DFT results

Formula & Space group & Method & Permittivity at 633 nm (ε1) & Permittivity at 633 nm (ε2) \\
\hline
tetragonal Co2ScZr & P4/mmm & r2SCAN meta-GGA & 10 & 16 \\
Ba3Sr3Au4 & Amm2 & r2SCAN meta-GGA & -7.9 & 9.9 \\